Fe2AsI (R3m), at 4.5 GPa; r2SCAN+rVV10; density of states within about 0.2 eV of the Fermi level 0.585 states/eV per atom; mean Fermi velocity 2.917 10⁵ m/s; spin polarisation near the Fermi level -5.46 %; largest spin moment on one atom 2.544 μB
Mg6Zn3HgS2Te8 (Cm); HSE06 hybrid DFT; lattice constant a 36.20 Å; lattice constant b 4.403 Å; lattice constant c 7.627 Å; density 4.457 g/cm³; mean distance to the nearest neighbour 2.644 Å; β of the conventional cell 93.99 °